Computed values

compound  case  method  remark  result
monolayer hexagonal BN (h-BN), freestanding  one impact of a neutral 25 eV F atom, 0° (normal) incidence, 0.71 Å from B and 0.73 Å from N, both at zero depth, 0 K, depth below the topmost host atom, negative for positions above it  r²SCAN molecular dynamics  one trajectory, not a mean  total kinetic energy of the slab atoms after 49.5 fs 7.98 eV; total kinetic energy of the slab atoms after 76.5 fs 12.55 eV; total kinetic energy of the slab atoms after 134.2 fs 10.44 eV; total kinetic energy of the slab atoms after 226.3 fs 9.51 eV; total kinetic energy of the slab atoms after 303.9 fs 11.91 eV; total kinetic energy of the slab atoms after 416.8 fs 7.43 eV
reconstructed bare β-Si3N4(0001)  one impact of a neutral 5 eV H atom, normal incidence, aimed 0.1 Å from the highest Si atom, along a line passing 0.10 Å from Si 0.6 Å below the top and 1.66 Å from N at the top, slab at 0 K, depths measured down from the host's highest atom, negative above it  r²SCAN molecular dynamics  one trajectory, not a mean  total kinetic energy of the slab atoms after 0.3 fs 0.00 eV; total kinetic energy of the slab atoms after 2.3 fs 0.00 eV; total kinetic energy of the slab atoms after 4.3 fs 0.00 eV; total kinetic energy of the slab atoms after 6.4 fs 0.02 eV; total kinetic energy of the slab atoms after 7.6 fs 0.12 eV; total kinetic energy of the slab atoms after 10.1 fs 0.48 eV